## L21 ScNi$_2$Al (111) surface, NSP calculation
GGA-PBEsol results
specific surface energy: 1.93 J/m²

## PrGaO3 in Pnma
r²SCAN results
mean atomic volume: 11.7 Å³ per atom

## monoclinic Ba1 Ga2 Mg2 N4 in Cm, no. 8
HSE results
calculated smallest direct gap: 3.19 eV
calculated band gap including spin-orbit coupling: 3.16 eV
density: 5.29 g/cm³
formation energy with respect to competing phases: -20 meV atom⁻¹

## orthorhombic As3 Rb2 in Fmmm, no. 69
strained cells' stresses (r2SCAN+rVV10) results
longitudinal modulus M passed to AMSET: 27 GPa

## V4MoMn in P4/mmm, (110) surface
r²SCAN results
specific surface energy: 2.47 J/m²

## cubic Al1 Os1 (111) surface in Pm-3m, no. 221
GGA-PBEsol results
specific surface energy: 2.78 J/m²

## tetragonal Zr$_2$Cu
r2SCAN, for the best-conducting or the mean polarisation results
remark: above a zero of ε1 at 0.90 eV that is too damped to count
first plasmon energy E$_p$ (best-conducting or mean polarisation): 15.52 eV

## cubic In3 La1 in Pm-3m, no. 221
r2SCAN+rVV10 results
mean atomic volume: 26.6 Å³ per atom

## tetragonal Al1 O6 Ta2 in P4$_2$/mnm, no. 136
r²SCAN results
compression modulus: 259 GPa

## monoclinic As1 Bi3 Se3 in P2$_1$/m, no. 11
HSE results
calculated VBM–CBM gap: 0.89 eV

## NiZnAl4 in I41/amd
phonons alone in r2SCAN, at 300 K results
300 K mean free path of conduction electrons: 17.3 nm
resistivity due to electron-phonon scattering at 300 K: 6.46 micro-ohm cm

## monoclinic Ag1 Cd1 In1 S3 in Cm, no. 8
G0W0@r2SCAN results
G0W0 Fermi surface complexity factor for holes: 5.6
single-shot GW effective mass of holes in the lightest direction: 0.33 m₀
assured N$_v$*K* for holes from single-shot GW: 4.3
assured DOS mass m$_d$* for holes from G₀W₀: 2.29 m₀

## monoclinic Fe1 O6 Sr2 U1 in P2$_1$/c, no. 14
r2SCAN+U results
modulus of rigidity: 46 GPa
E-modulus: 123 GPa

## beta-Ta$_2$H (001) surface
r²SCAN results
specific surface energy: 2.13 J/m²

## PdPtTe3 in R-3m
r²SCAN results
ρ × λ: 23.8 10⁻¹⁶ Ω m²
best-axis resistivity scaling figure of merit ρ$_0$ × λ: 18.9 10⁻¹⁶ Ω m²
ρλ along the worst axis: 48.9 10⁻¹⁶ Ω m²
current spin polarization (I$_{maj}$ − I$_{min}$)/(I$_{maj}$ + I$_{min}$): 0.00 %

## Sc4GeS2 in I4/mmm
r²SCAN results
calculated VBM–CBM gap: 0.00 eV

## tetragonal As4 Cd1 Sn2 Zn1 in I-4, no. 82
r2SCAN+rVV10 results
compression modulus: 61 GPa

## orthorhombic Pd1 Sm1 Sn1 in Pnma, no. 62
r²SCAN results
density: 9.09 g/cm³
formation energy with respect to competing phases: -89 meV atom⁻¹
electronic density of states at the Fermi level N(E$_F$): 0.54 per eV per atom

## Y4Zr3O12 in P-1, (111) surface
r²SCAN results
specific surface energy: 0.99 J/m²

## tetragonal Ag2 Hg1 Sn1 Te4 in I-4, no. 82, temperature: 300
r2SCAN+rVV10 results
four-phonon scattering rate of heat-carrying phonons normalized to their total rate at 300 K (Boltzmann equation, r2SCAN functional): 37.9 %
phonon MFP at 50% of cumulative κ$_L$ at 300 K from the Boltzmann transport equation with r2SCAN: 15.9 nm

## trigonal Ba1 O6 Ta2 in P-31m, no. 162
Boltzmann equation in r2SCAN results
Wigner coherence term as a fraction of the total lattice thermal conductivity at 300 K (r2SCAN, Boltzmann transport): 8.34 %
highest-to-lowest directional ratio of lattice thermal conductivity κ$_l$ at 300 K obtained by solving the BTE with r2SCAN force constants: 2.08
lattice thermal conductivity along the least conductive direction at 300 K (r2SCAN): 1.81 W m-1 K-1
average frequency-normalised phonon linewidth at 300 K (Boltzmann transport, r2SCAN): 2.92 %
κ$_l$,avg (300 K, phonon BTE, r2SCAN): 3.12 W m-1 K-1

## tetragonal Nb1 Ta3 W1 in I4mm, no. 107
r²SCAN results
E$_{form}$: -0.04 eV atom⁻¹

## β-ZrMo$_2$O$_8$
r2SCAN+rVV10, without spin-orbit coupling, over all directions results
CBM effective mass: 2.08 m₀

## AlCrO3 in C2/c
r2SCAN+U results
mean atomic volume: 10.8 Å³ per atom